{"compound": "monoclinic ZrO2", "system": "chromium replacing zirconium, charge +1, spin 1/2, about C1 symmetry, nucleus: Zr with 7 O at 2.06 to 2.31 Å, 3.33 Å from the atom with the most spin", "method": "HSE06 hybrid DFT", "remark": "hardly checked against measurements for such a metal; the isotropic part is numerically unsure by about 3 MHz; the isotropic part lacks core polarization", "isotropic hyperfine parameter a for zirconium-91 [MHz]": -9.34}